Crystal  Space group  Case  Method  Remark  Result
Sc2InSe  P63/mmc  (11-20) surface, 7.3 Å film  BEEF-vdW  -  density of states within about 0.2 eV of the Fermi energy 0.863 states/eV per atom
AuBa2Cu(010) surface  Amm2, #38  11.3 Å thick film  r²SCAN  doubtful  density of states within about 0.2 eV of the Fermi energy 0.789 states/eV per atom
CuIn4Y5(110) surface  P4/mmm, #123  9.9 Å thick film  HSE06  -  density of states within about 0.2 eV of the Fermi energy 0.566 states/eV per atom
CSc3  R-3m, #166  -  GGA-PBEsol  -  density of states within about 0.2 eV of the Fermi energy 1.282 states/eV per atom; mean Fermi velocity ⟨vF⟩ 1.543 10⁵ m/s; Hill shear modulus 25.40 GPa; Hill-averaged Young's modulus 68.20 GPa; C11 152.1 GPa; C12 56.03 GPa
C4MoTi4(001) surface  I4/m, #87  8.6 Å thick film  HSEsol+SOC  -  density of states within about 0.2 eV of the Fermi energy 0.188 states/eV per atom
AlGa2(001) surface  P4/mmm, #123  12.2 Å thick film  GGA-PBEsol  doubtful  density of states within about 0.2 eV of the Fermi energy 0.352 states/eV per atom
CrIrAl2  Fm-3m  (110) surface, 4.2 Å film  HSE06  -  density of states within about 0.2 eV of the Fermi energy 0.470 states/eV per atom; spin polarization P close to the Fermi level -14.00 %; largest single-site spin moment (m_max) 3.893 Bohr magnetons
AlB2-type B2U(10-11) surface  -  11.0 Å thick film  r²SCAN  -  density of states within about 0.2 eV of the Fermi energy 0.995 states/eV per atom
CuHf3(110) surface  P4/mmm, #123  4.4 Å thick film  HSE06  -  density of states within about 0.2 eV of the Fermi energy 0.624 states/eV per atom
CoSn2  I4/mcm  -  vdW-DF-C09  -  density of states within about 0.2 eV of the Fermi energy 0.500 states/eV per atom
In6MgNiSr2(10-10) surface  P-3m1, #164  12.0 Å thick film  GGA-PBEsol  doubtful  density of states within about 0.2 eV of the Fermi energy 0.553 states/eV per atom
YAgAl4Ge2  R-3m  (11-20) surface, 10.5 Å film  r²SCAN  -  density of states within about 0.2 eV of the Fermi energy 0.354 states/eV per atom
B4FeHf(110) surface  Cmmm, #65  11.1 Å thick film  HSE06  -  density of states within about 0.2 eV of the Fermi energy 0.272 states/eV per atom
FN5Y6(010) surface  C2/m, #12  5.2 Å thick film  r2SCAN+SOC  -  density of states within about 0.2 eV of the Fermi energy 0.676 states/eV per atom
VNiGe  Pnma  (010) surface, 3.6 Å film  r²SCAN  -  density of states within about 0.2 eV of the Fermi energy 0.649 states/eV per atom
AgSn  I4/m  (110) surface, 15.0 Å film  LDA  -  density of states within about 0.2 eV of the Fermi energy 0.387 states/eV per atom